Simulation summary

According to r2SCAN+U, manganomanganic oxide (I41/a, no. 88) has a Mn–O nearest-neighbor distance of 1.94 Å. According to r2SCAN, Ni5IrGa6 (C2/m) has a Ni–Ga nearest-neighbor distance of 2.47 Å and an Ir–Ga nearest-neighbor distance of 2.56 Å. At the r2SCAN+rVV10 level, Sr2ZnBi5 (I4mm) shows a Zn–Bi nearest-neighbor distance of 2.95 Å, a NN Bi–Bi separation of 3.44 Å and a Sr–Bi nearest-neighbor distance of 3.51 Å. According to r2SCAN+U, Mg3Ni5O8 (R-3m, no. 166) has a Mg–O nearest-neighbor distance of 2.09 Å and a Ni–O nearest-neighbor distance of 2.10 Å. At the r2SCAN level, BiGaMn2S6 (P21/m, no. 11) shows a Ga–S nearest-neighbor distance of 2.22 Å, a Mn–S nearest-neighbor distance of 2.31 Å and a Bi–S nearest-neighbor distance of 2.61 Å. At the r2SCAN+U level, SrFe2AmO6 (Pmn21) shows a Fe–O nearest-neighbor distance of 1.95 Å, an Am–O nearest-neighbor distance of 2.24 Å and a Sr–O nearest-neighbor distance of 2.50 Å. At the r2SCAN+U level, F3FrMn (Pm-3m, no. 221) shows a Mn–F nearest-neighbor distance of 2.19 Å and a Fr–F nearest-neighbor distance of 3.10 Å. According to r2SCAN, As2FeNa2Ni (P-4m2, no. 115) has a Fe–As nearest-neighbor distance of 2.40 Å, a Ni–As nearest-neighbor distance of 2.40 Å and a Na–As nearest-neighbor distance of 3.01 Å.